Calculated properties

Calculations on Ti₃Mo₂Cu₅ (#156) with PBEsol yield a density of states within about 0.2 eV of the Fermi level of 0.954 states/eV per atom.

With PW91, we obtain for ZnCu₂ (#139) (fixed MgCu₂ cell) a density of states within about 0.2 eV of the Fermi level of 0.310 states/eV per atom.

With PBE, we obtain for ordered Hf₀.₂Ti₀.₈N (#71) (under 4 GPa pressure) a density of states within about 0.2 eV of the Fermi level of 0.410 states/eV per atom.

With PBEsol, we obtain for BiVTe4 (Cmmm) (at 0.5 GPa) a density of states within about 0.2 eV of the Fermi level of 0.926 states/eV per atom, a spin polarisation near the Fermi level of 34.50 % and a largest spin moment on one atom of 1.366 μB.

With LDA, we obtain for WReS₄ (#187) (under 3 GPa pressure) a density of states within about 0.2 eV of the Fermi level of 0.547 states/eV per atom and a largest spin moment on one atom of 0.000 μB.

Calculations on CaPd₂ZrSn₂ (#160) with LDA yield a density of states within about 0.2 eV of the Fermi level of 0.750 states/eV per atom.

With PBEsol, we obtain for LaYCuS₄ (#107) (under 5 GPa pressure) a density of states within about 0.2 eV of the Fermi level of 0.154 states/eV per atom.

With PBEsol, we obtain for Heusler Ni₂MgSn a density of states within about 0.2 eV of the Fermi level of 0.492 states/eV per atom, a mean Fermi velocity of 6.572 10⁵ m/s, a shear modulus (Hill average) of 53.23 GPa, a Young's modulus (Hill average) of 140.4 GPa, an elastic constant C11 of 162.3 GPa and an elastic constant C12 of 113.0 GPa.

Calculations on Pt₄Pd₂Ge₃ (#38) with PBE yield a density of states within about 0.2 eV of the Fermi level of 0.264 states/eV per atom.

With GFN1-xTB (tight binding), we obtain for WTiS₂Se₂ (#156) (under 1.5 GPa pressure) a density of states within about 0.2 eV of the Fermi level of 0.565 states/eV per atom.

With PBEsol, we obtain for TaGeSi (P3212) (+1% biaxial strain in the (11-20) plane) a density of states within about 0.2 eV of the Fermi level of 0.395 states/eV per atom, an energy relative to the unstrained cell of 3.934 meV/atom and a mean in-plane stress, positive in tension of 4.215 GPa.

Calculations on WTiSe2Te2 (P3m1) with LDA yield a density of states within about 0.2 eV of the Fermi level of 0.436 states/eV per atom.

With r²SCAN, we obtain for Pb₃Si₅ (#25) (-0.5% axial strain in the [100] direction) a density of states within about 0.2 eV of the Fermi level of 0.214 states/eV per atom, an energy relative to the unstrained cell of 0.194 meV/atom and a uniaxial stress, positive in tension of -0.330 GPa.

Calculations on NaCl-type lanthanum monotelluride with r²SCAN yield a density of states within about 0.2 eV of the Fermi level of 0.671 states/eV per atom and a mean Fermi velocity of 6.729 10⁵ m/s.

With r²SCAN, we obtain for hcp Hf (P63/mmc) a density of states within about 0.2 eV of the Fermi level of 0.664 states/eV per atom and a mean Fermi velocity of 4.611 10⁵ m/s.

With r²SCAN, we obtain for MnFeNi (#156) (-1.5% axial strain in the [0001] direction) a density of states within about 0.2 eV of the Fermi level of 1.181 states/eV per atom and a mean Fermi velocity of 2.946 10⁵ m/s.